Simulation summary

zinc telluride/CdS1−xSex (x = 0.875) heterojunction, (001) orientation, at the in-plane lattice constant of GaSb
functional: HSE06+SOC
electron barrier from the first layer into the second: -1.34 eV
hole barrier from the first layer into the second: 0.810 eV
calculated first layer's gap: 1.96 eV
calculated second layer's gap: 1.43 eV

Zn0.4375Cd0.5625Se/Hg0.1875Cd0.6875Mg0.125S0.875Se0.125 on Zn0.5Cd0.5Se(001)
functional: HSE06+SOC
electron barrier from the first layer into the second: -0.269 eV
hole barrier from the first layer into the second: 0.412 eV
calculated first layer's gap: 1.68 eV
calculated second layer's gap: 1.83 eV

AlxGa1−xN (x = 0.125)/InxGa1−xN (x = 0.0625) heterojunction, (0001) orientation, at the in-plane lattice constant of GaN
functional: HSE06+SOC
electron barrier from the first layer into the second: -0.316 eV
calculated first layer's gap: 3.47 eV
calculated second layer's gap: 2.96 eV

lead metastannate/strontium stannate heterojunction, (001) orientation, at the in-plane lattice constant of Y0.5Bi0.5ScO3
functional: a dielectric-dependent hybrid+SOC
remark: this method failed a lab check: barrier for electrons
electron barrier from the first layer into the second: 0.204 eV

KTaO3/Ba0.5Pb0.5Sn0.25Ti0.75O3 on Ba0.5Pb0.5Sn0.25Ti0.75O3(001)
functional: a dielectric-dependent hybrid+SOC
remark: this method failed a lab check: barrier for electrons
electron barrier from the first layer into the second: -0.296 eV

In0.125Al0.125Ga0.75As/AlxGa1−xAs (x = 0.25) heterojunction, (001) orientation, at the in-plane lattice constant of GaAs
functional: HSE06+SOC
electron barrier from the first layer into the second: 0.211 eV
hole barrier from the first layer into the second: 0.133 eV
calculated first layer's gap: 1.28 eV
calculated second layer's gap: 1.62 eV

InxAl1−xN (x = 0.3125)/InxAl1−xN (x = 0.1875) heterojunction, (0001) orientation, at the in-plane lattice constant of GaN
functional: HSE06+SOC
electron barrier from the first layer into the second: 0.554 eV
calculated first layer's gap: 2.91 eV
calculated second layer's gap: 3.67 eV

CdxZn1−xO (x = 0.25)/zinc oxide heterojunction, (0001) orientation, at the in-plane lattice constant of ZnO
functional: HSE06+SOC
electron barrier from the first layer into the second: 0.550 eV
calculated first layer's gap: 1.86 eV
calculated second layer's gap: 2.47 eV

AlP1−xSbx (x = 0.625)/AlP1−xSbx (x = 0.75) heterojunction, (001) orientation, at the in-plane lattice constant of InP
functional: HSE06+SOC
electron barrier from the first layer into the second: 0.0678 eV
hole barrier from the first layer into the second: -0.173 eV
calculated first layer's gap: 1.38 eV
calculated second layer's gap: 1.28 eV

zinc oxide/MgxZn1−xO (x = 0.125) heterojunction, (0001) orientation, at the in-plane lattice constant of GaN
functional: HSE06+SOC
electron barrier from the first layer into the second: 0.167 eV
calculated first layer's gap: 2.46 eV
calculated second layer's gap: 2.73 eV

InxGa1−xAs (x = 0.875)/InxAl1−xAs (x = 0.5) heterojunction, (001) orientation, at the in-plane lattice constant of InP
functional: HSE06+SOC
electron barrier from the first layer into the second: 0.678 eV
hole barrier from the first layer into the second: 0.382 eV
calculated first layer's gap: 0.369 eV
calculated second layer's gap: 1.43 eV

InxAl1−xAs (x = 0.625)/InxGa1−xAs (x = 0.625) heterojunction, (110) orientation, at the in-plane lattice constant of InP
functional: HSE06+SOC
electron barrier from the first layer into the second: -0.416 eV
hole barrier from the first layer into the second: -0.193 eV
calculated first layer's gap: 1.16 eV
calculated second layer's gap: 0.553 eV

gallium arsenide/In0.25Al0.125Ga0.625As0.875P0.125 heterojunction, (001) orientation, at the in-plane lattice constant of GaAs
functional: HSE06+SOC
electron barrier from the first layer into the second: -0.0281 eV
hole barrier from the first layer into the second: 0.0239 eV
calculated first layer's gap: 1.30 eV
calculated second layer's gap: 1.30 eV

InSb/In0.625Al0.375Sb on InSb(001)
functional: HSE06+SOC
electron barrier from the first layer into the second: 0.378 eV
hole barrier from the first layer into the second: 0.0730 eV
calculated first layer's gap: 0.0771 eV
calculated second layer's gap: 0.528 eV

HgxMg1−xS (x = 0.6875)/ZnS1−xSex (x = 0.8125) heterojunction, (001) orientation, at the in-plane lattice constant of GaAs
functional: HSE06+SOC
electron barrier from the first layer into the second: 1.26 eV
hole barrier from the first layer into the second: -0.153 eV
calculated first layer's gap: 1.29 eV
calculated second layer's gap: 2.40 eV

Zn0.6875Cd0.3125S0.3125Se0.6875/GaAs0.125P0.5Sb0.375 heterojunction, (110) orientation, at the in-plane lattice constant of Ge
functional: HSE06+SOC
remark: this method failed a lab check: barrier for electrons
electron barrier from the first layer into the second: 0.413 eV